DFT results

Within DFT-r2SCAN, Cu2InGaS4 (space group I-4) (strained +3.6% in shear between [001] and [110]) is found to have a calculated energy band gap of 0.76 eV. Within evGW0@r2SCAN, Ga8NP7 (space group P-4m2) is found to have a calculated energy band gap of 1.38 eV. Fe2AuC (space group C2/m) was studied in HSE12, where its calculated energy band gap equals 0.00 eV. ZrHf2Ru3 (space group P4/mmm) was studied in HSE12s, where its calculated energy band gap equals 0.00 eV. SnGeSi4 (space group P3m1) (under 8 GPa pressure) was studied in PBE0, where its calculated energy band gap equals 1.14 eV. Within DFT-HSE06, TlHF2 (space group R-3m) (-1% uniaxial strain along [0001]) is found to have a calculated energy band gap of 4.81 eV. Within GW (G₀W₀@HSE06), Al2TeSe4 (space group I4/m) ([110] axis strained by -3%, remaining dimensions unchanged) is found to have a calculated energy band gap of 2.71 eV. Mg4Al3GaAs4O4 (space group P1) was studied in DFT-HSE06, where its calculated energy band gap equals 1.98 eV. Rb2CaCdAs2 (space group P-4m2) was studied in PBEsol+SOC, where its calculated energy band gap equals 0.44 eV. antifluorite Sr2Si (under biaxial strain of +1.6% in the (001) plane) was studied in HSEsol, where its calculated energy band gap equals 0.71 eV. Ga4NAs3 (space group Amm2) was studied in HSE03, where its calculated energy band gap equals 0.00 eV. Within DFT-HSE06, T′-La2CuO4 (space group I4/mmm) (under biaxial strain of +3% in the (110) plane) is found to have a calculated energy band gap of 0.00 eV. Within HISS, TiSn2Se6 (space group C2/m) (constrained to the HfSn2Se6 lattice) is found to have a calculated energy band gap of 0.76 eV. InAlO3 (space group R32) was studied in mBJ, where its calculated energy band gap equals 4.40 eV. Hf2ZrSiO8 (space group I-42m) (constrained to the Hf2ZrGeO8 lattice) was studied in DFT-r2SCAN, where its calculated energy band gap equals 4.57 eV. Sn2Te (space group P63/mmc) was studied in r2SCAN-L, where its calculated energy band gap equals 0.00 eV.